crystal, space group, system, theory, remark, dissolution energy neglecting zero-point vibrations [eV], solution energy including r2SCAN zero-point energy [eV]
intermetallic RuAl, Pm-3m, "one N atom captured by the Al monovacancy, N next to 1 Al and 4 Ru, one Ru atom moved from its own site to a site of Al, including the vacancy's formation, N taken from N2 gas, removed Al referred to the pure element", r2SCAN+rVV10 on rescaled r2SCAN geometries, not checked against measurements, 3.78, 3.82